Computed values

| Crystal | Symmetry | Case | Theory | Remark | Result |
|---|---|---|---|---|---|
| α-cristobalite SiO2(101) with 4.9 OCH3 per nm² | - | one impact of a neutral 25 eV Ar atom, incident along the normal, aimed at a point 0.1 Å from the highest Si atom, on a line that passes 1.24 Å from H 1.9 Å above the top and 1.33 Å from C 0.8 Å above the top, slab at 0 K, at the moment of the greatest force on the projectile | r²SCAN+rVV10 on r²SCAN geometries | not checked against measurements; one trajectory, not a mean | potential energy with respect to the substrate at rest and the projectile at infinite separation 6.81 eV |
| Si dangling bond back-bonded to three O atoms near the Si(001)/SiO2 interface, model 2 | - | 2.6 Å into the amorphous SiO2 from interface 1, total charge 0, reaction: Si-F + H2O → Si-OH + HF | HSE06 + transition-state theory with a kT/h prefactor | one path at one site in one model; not checked against measurements | order of magnitude, log10(k/s⁻¹), of the forward rate with zero-point vibrational energy correction at 125 °C -6.0; order of magnitude, log10(k/s⁻¹), of the forward rate with zero-point vibrational energy correction at 400 °C 2.0; log10 of the ZPE-corrected reverse rate constant in s⁻¹ at 125 °C 3.7; log10 of the ZPE-corrected reverse rate constant in s⁻¹ at 400 °C 7.7 |
| the reaction Ru(cymene)(chd)* → Ru(cyclo[CH2CHCHCHCHCH])(cymene)* + H* on Ru(10-15) precovered with 5.9 NH per nm² | - | 1.69 nm² cell, chd: 1,3-cyclohexadiene, cymene: p-cymene | harmonic transition-state theory on optB88-vdW//rev-vdW-DF2 | the same calculation in rev-vdW-DF2 missed its lab check on clean surfaces' barriers; the layer rearranges into a higher form than its reference, and a lower one may exist; an adsorbate's ring lies on the surface, and has nearly left its metal; an adsorbed state may be short-lived; the search may have missed a lower arrangement of the layer; may be too fast, as any rise to the separated fragments isn't counted | log10 kf(200 °C) in s⁻¹ 11.1; log10 kf(300 °C) in s⁻¹ 11.5; log10 kf(400 °C) in s⁻¹ 11.8 |
| amorphous Ga-Zn-O with Ga:Zn = 5:1 | - | Ga atom (bonded to 5 O at 1.86 to 2.11 Å), sample 5, generated by quenching, no defect introduced | r²SCAN with semicore states | such values missed their lab check; a learned potential made the glass | ⁷¹Ga quadrupolar coupling constant C_Q -18.2 MHz |
| TiN(001)/m-HfO2(010)/TiN(001) stack | - | added Mg atom (bonded to 5 O at 1.92 to 2.38 Å; 3.2 Å into the monoclinic HfO2(010) from the electrode's outer plane) at Mg on Hf's site (3.2 Å into the monoclinic HfO2(010) from the electrode's outer plane) in a stack | LAK ΔSCF on r²SCAN geometries | atoms' shifts narrowly missed their lab check; one small model of the interface; the stack has a lower, rebuilt form; the oxide's binding energies are probably too high | Fermi-level-referenced Mg 2p binding energy (calibrated with one measured line) 51.01 eV |
| diamond-cubic Ge | No. 227 | Bi-C pair (Bi_{Ge}–C_{Ge}), total magnetization (μB): 1 for q = 0, 0 for q = -1 | DFT (r2SCAN) | one charge would lose its carrier to a band | ΔQ (0/-1) 1.63 amu^½ Å; maximum atomic displacement between charge states 0 and -1 0.20 Å |
| H interstitial near SiO2 on both polar faces of Al0.25Ga0.75N | - | 0.0 Å into the amorphous SiO2 from interface 2, the N face, (000-1), of Al0.25Ga0.75N against SiO2, bonded to 1 O at charge +1, bonded to 1 N at charge -1 | hybrid DFT (HSE06) | one site in one model; a metastable level; the H stays a proton, with its electrons on the stack's own atoms; its depth differs with its charge; this method missed its lab check; includes rebonding | vertical charge transition level above the Al0.25Ga0.75N VBM (charge 0 → +1) 1.50 eV; ionic relaxation energy in charge state +1 after a vertical transition from charge state 0 1.70 eV; ΔQ (+1/0) 11.9 amu^½ Å |
| amorphous InGaZnO4 (cooled at 3 K/ps) | - | O atom (bonded to 1 In and 3 Zn; 3.44 Å from the defect) at interstitial H (charge +1; as a hydroxyl; nearest metals Ga at 2.3 Å, Ga at 2.6 Å, In at 2.8 Å, Zn at 2.9 Å and In at 3.0 Å) | HSE06 on r²SCAN geometries | such values missed their lab check; a learned potential made the glass; includes a lasting rearrangement of the glass | ¹⁷O quadrupolar coupling constant C_Q -2.26 MHz |
| reaction AlCl3* → AlCl2* + Cl* on Al-terminated γ-TiAl(110) precovered with 3.7 CH3CH(CH3)O per nm² | - | surface cell area 1.37 nm² | r²SCAN+rVV10//rev-vdW-DF2 | the same calculation in rev-vdW-DF2 missed its lab check on clean surfaces' barriers; the layer rearranges into a higher form than its reference, and a lower one may exist; an adsorbed state may be short-lived; the search may have missed a lower arrangement of the layer; no saddle, as the path falls straight to the products; the slab's lower magnetic state isn't used | Ea along the proposed path (from the adsorbed reactant) 0.08 eV |
| monoclinic ZrO2 | P21/c | interstitial O, net spin 1 μB at charge +1 and 0 μB at charge 0 | DFT (r2SCAN) | one charge is never the lowest (negative U); from an extrapolated curve; such values missed their lab check | energy released on relaxing charge state +1 from the equilibrium geometry of charge state 0 to its own 0.98 eV |
| rutile GeO2 | P42/mnm | Ga on Ge's site next to Si on Ge's site, charge +1, spin 1, about Cs symmetry | r²SCAN on HSE06 geometries | - | sum of Ga atomic spin populations -0.01 electrons; sum of Ge atomic spin populations -0.05 electrons; sum of O atomic spin populations 2.07 electrons; sum of Si atomic spin populations -0.01 electrons |
| monoclinic HfO2 | P21/c | Sr on Hf's site, charge -1, spin 1/2, about C1 symmetry, nucleus: Hf with 7 O at 2.04 to 2.21 Å, 3.09 Å from the atom with the most spin | hybrid DFT (HSE06) | this charge is never the stable one | spin density integrated over the atom's Voronoi cell -0.004 electrons; d-projected spin magnetization within the atom's PAW sphere -0.003 electrons |
| orthorhombic Ni2Si | No. 62 | Ar at an interstitial site, Ar on the Si site with that Si pushed off-site, p(Ar) = 1 bar, provided no compound forms | PBEsol on rescaled r²SCAN geometries | not checked against measurements; the whole cell distorts with the interstitial, so it may depend much on the cell's size; the small cell strains the interstitial, raising its energy | log₁₀ solubility of Ar (Ar/host atomic ratio) at 100 °C -153.9; log₁₀ solubility of Ar (Ar/host atomic ratio) at 400 °C -88.4; log₁₀ solubility of Ar (Ar/host atomic ratio) at 800 °C -57.9 |
| Os adatom on Pt(100) | - | - | r²SCAN+rVV10 | this method missed its lab check on metal adatoms; one such structure, met by chance | adsorption energy from the free atom, once it has entered or rearranged the surface -7.194 eV |
| hydroxylated α-Al2O3(0001) slab bearing 15.3 bridging OH per square nanometer of surface | - | band of the antisymmetric Mo-F stretch of F bonded to Mo (mixed with the Mo-O stretch of OH bonded to Mo; the higher in wavenumber of 2 such; one mode per cell) at the reacting site after the step O-MoF5* + H2O → O-MoF4(OH)* + HF (earlier: MoF6 binds at O-H and loses F as HF), cell area 1.4 nm² | rev-vdW-DF2 | such values missed their lab check in r2SCAN+rVV10; the product may have lower forms; less sure, as it couples to atoms that were held | ω_harm 651 cm⁻¹ |
| In-Ga-Zn oxide (amorphous, 4:1:1 metal atomic ratio) | - | In atom (bonded to 6 O at 2.09 to 2.27 Å), sample 6, generated by quenching, no defect introduced | r²SCAN with semicore states | such values missed their lab check, which had only other elements; a learned potential made the glass | ¹¹⁵In quadrupolar coupling constant C_Q 158 MHz |
| clean Ir(111) surface | - | band of the Ir-H stretch of IrH bonded to 9 Ir and Si (one mode per cell) at the reacting site after the step SiH2Cl* → SiH2* + Cl* (earlier: SiH2Cl2 dissociates at its bond to Cl), cell area 1.0 nm² | rev-vdW-DF2 | one H had left the Si atom beforehand, which the equation doesn't show; the product may have lower forms | mean internuclear distance r of the bonds taking part in the stretch 1.613 Å |
| AlI3(ads) on (Al,Rh)-terminated RhAl(110) (Rh precoverage = 15.8 atoms/nm²) | - | surface cell area 1.01 nm² | RPBE//rev-vdW-DF2 | the same calculation in rev-vdW-DF2 missed its lab check on clean surfaces; the surface itself rearranges; a bond is so stretched that an adsorbate may be little more than its pieces; an adsorbed state may be short-lived; it may split as it lands; a ligand has nearly left the adsorbed molecule | E_ads (negative if bound) -3.16 eV |
| OH-terminated amorphous Ta2O5 (4.7 OH/nm²) | - | reaction O-Zr(NEtMe)3* + H2O → O-Zr(NEtMe)2(OH)* + HNEtMe (co-reactant's ligand exchange; following O-H* + Zr(NEtMe)4 → O-Zr(NEtMe)3* + HNEtMe; the grafted Zr is bonded to one O and one OH of the surface), 1.27 nm² surface cell | HSE06-D3(BJ)//r²SCAN+rVV10 | r2SCAN+rVV10 missed its lab check on barriers; a barrierless path may exist; a higher saddle may lie on the way; a lower path may exist; one patch of a glass that a learned potential made; other bonds change too; the saddle covers only a later part of the step | activation energy relative to the initial point of the path 0.01 eV; transition state energy with respect to the isolated reactants -1.03 eV |
| wurtzite ZnO | No. 186 | P on the O site, total magnetization (μB): 1 for q = +4, 0 for q = +3 | hybrid DFT (HSE06) | it has rearranged away from the named sites; one charge is never the lowest (negative U); the same atoms are lower as another defect; an unsure charge correction; one vibration describes it poorly; such values missed their lab check | Huang-Rhys parameter for charge state +4, from the relaxed geometry of charge state +3 82; 1D effective phonon energy ħΩ, charge +4, +4/+3 CCD 11 meV; Huang-Rhys parameter for charge state +3, from the relaxed geometry of charge state +4 55; 1D effective phonon energy ħΩ, charge +3, +4/+3 CCD 18 meV; PL FWHM (0 K, electron capture, initial charge +4) 0.30 eV |
| bare Cu(111) surface | - | ordered monolayer of the alcohol C10H5F17O (R-OH → RO* + ½ H2, R = 1H,1H,2H,2H-perfluorodecyl), 2-molecule cell, 3.64 molecules/nm² | rev-vdW-DF2 | - | number of gauche torsions along the tails, Ng 0 per cell; number of adsorbate–surface bonds averaged over the molecules 3 per molecule; average adsorbate–substrate bond length d(O–Cu) 2.03 Å |
| c-In2O3 | - | C-Ga pair (C_{O}–Ga_{In}), charge +4, C1 symmetry, local vibrational mode: the 3rd highest of 3 found about its light atoms, mainly a stretch of Ga-C | DFT (r2SCAN) | its lab check passed, but had no case like this; the defect has a further local mode, which wasn't calculated | harmonic vibrational wavenumber 805 cm⁻¹; harmonic vibrational wavenumber after ¹²C → ¹³C isotopic substitution of the defect's C 796 cm⁻¹ |
| breakdown of SiF2N(CH3)2 already adsorbed on Co/Si-terminated CoSi2(110) into N(CH3)2* and SiF2* | - | - | r²SCAN+rVV10//rev-vdW-DF2 | not checked against measurements | energy of reaction with all species adsorbed separately 0.13 eV |
| cubic TiN | No. 225 | close-packed ledge of type B (triangular microfacet) on the (111) surface, Ti-terminated,, unreconstructed single-layer step, vicinal (331) surface, terrace width 6.0 Å, second most stable edge termination in PBEsol at mid-range chemical potentials, lowest-coordinated atom Ti (CN 2), deficit of 0.33 N atoms per period relative to bulk and terraces, for the Ti atom with CN 3 (cutoff 2.53 Å) | DFT-PBEsol | - | outward relaxation perpendicular to the vicinal surface relative to the bulk-terminated position -0.04 Å; mean signed deviation of bond lengths from their bulk values -2.9 %; centre of the occupied d band (εd − EF) -2.41 eV |